First-principles data

r²SCAN + T-matrix and Boltzmann transport gives rhodium on the carbon site in 3C-carborundum (space group F-43m, cubic) (q = +1, no scattering by free electrons or holes) (remark: this method missed its lab check on dopants that give free carriers; the defect's scattering is probably a little low; may not be converged in the phonon mesh) a lattice thermal conductivity (LTC) with 1 × 10^17 defects/cm^3 at T = 300 K of 503 W m-1 K-1, a 300 K lattice thermal conductivity at a defect density of 1E18 cm-3 of 487 W m-1 K-1, a kL (300 K, defect conc. 1e19 cm⁻³) of 409 W m-1 K-1 and a lattice heat conductivity for 1 × 10²⁰ defects per cubic centimetre at 300 K of 205 W m-1 K-1.
r²SCAN + T-matrix and Boltzmann transport predicts that Pt on Al's site in α-Al2O3 (space group R-3c) (charge +1, no free-carrier scattering, 1e20 defects/cm³) (remark: this method missed its lab check on dopants that give free carriers; the defect's scattering is probably a little low) has a lattice thermal conductivity perpendicular to the c axis at 300 K of 25.4 W m-1 K-1 and a lattice thermal conductivity along the c axis at 300 K of 26.3 W m-1 K-1.
PBEsol (partly with r²SCAN force constants) + T-matrix and Boltzmann transport gives nickel on the indium site in cubic indium sesquioxide (In(S6) site, q = +1, without phonon-carrier scattering) (remark: the same calculation in r2SCAN missed its lab check on dopants that give free carriers; the defect's scattering is probably a little low; the change in the bonds probably reaches beyond the atoms calculated) a lattice thermal conductivity (LTC) with 1 × 10^17 defects/cm^3 at T = 300 K of 12.8 W m-1 K-1, a 300 K lattice thermal conductivity at a defect density of 1E18 cm-3 of 12.8 W m-1 K-1, a kL (300 K, defect conc. 1e19 cm⁻³) of 12.7 W m-1 K-1, a lattice heat conductivity for 1 × 10²⁰ defects per cubic centimetre at 300 K of 11.8 W m-1 K-1 and a κ_lat(300 K) at a defect concentration of 1×10²¹ cm⁻³ of 8.44 W m-1 K-1.
HSE06 (partly with r²SCAN force constants) + T-matrix and Boltzmann transport gives tungsten on the gallium site in wurtzite gallium mononitride (q = +3, defect density 1×10²⁰ cm⁻³, without phonon-carrier scattering, orientational average) (remark: the same calculation in r2SCAN missed its lab check on dopants that give free carriers; from a small supercell, whose images affect the defect strongly) a κ_lat at 300 K with the defects modeled as pure mass disorder of 116 W m-1 K-1.
PBEsol (partly with r²SCAN force constants) + T-matrix and Boltzmann transport predicts that substitutional palladium in cubic diamond (carbon) (charge state -1, 3 unpaired electrons, free-carrier scattering neglected, defect concentration 1 × 10²⁰ cm⁻³) (remark: the same calculation in r2SCAN missed its lab check on dopants that give free carriers; leaves out scattering by the defect's spin or reorientation; from a small supercell, whose images affect the defect strongly) has a κph at 300 K for a 20 nm phonon-boundary scattering length of 63.7 W m-1 K-1, a κph at 300 K for a 100 nm phonon-boundary scattering length of 172 W m-1 K-1 and a κph at 300 K for a 1000 nm phonon-boundary scattering length of 324 W m-1 K-1.
r²SCAN + T-matrix and Boltzmann transport predicts that antimony on the indium site in wurtzite indium mononitride (q = +2, defect density 1×10²⁰ cm⁻³, without phonon-carrier scattering, orientational average) (remark: this method missed its lab check on dopants that give free carriers) has a κ_lat at 300 K with the defects modeled as pure mass disorder of 117 W m-1 K-1.
HSE06 (partly with r²SCAN force constants) + T-matrix and Boltzmann transport gives substitutional tantalum in c-elemental silicon (neutral charge state, 1 unpaired electron, defect concentration 1 × 10²⁰ cm⁻³) (remark: the same calculation in r2SCAN missed its lab check; leaves out scattering by the defect's spin or reorientation; rough, as its electronic state depends on the k-points) a κ_lat at 300 K with the defects modeled as pure mass disorder of 63.7 W m-1 K-1 and a lattice thermal conductivity κL at 300 K including only the force-constant perturbation of the defect of 80.7 W m-1 K-1.
r²SCAN + T-matrix and Boltzmann transport predicts that yttrium on the indium site in zinc-blende indium monoarsenide (space group F-43m, cubic) (neutral charge state) (remark: this method missed its lab check; the host's gap nearly or wholly closes in this functional) has a lattice thermal conductivity (LTC) with 1 × 10^17 defects/cm^3 at T = 300 K of 24.1 W m-1 K-1, a 300 K lattice thermal conductivity at a defect density of 1E18 cm-3 of 23.8 W m-1 K-1, a kL (300 K, defect conc. 1e19 cm⁻³) of 21.2 W m-1 K-1, a lattice heat conductivity for 1 × 10²⁰ defects per cubic centimetre at 300 K of 13.6 W m-1 K-1 and a κ_lat(300 K) at a defect concentration of 1×10²¹ cm⁻³ of 6.75 W m-1 K-1.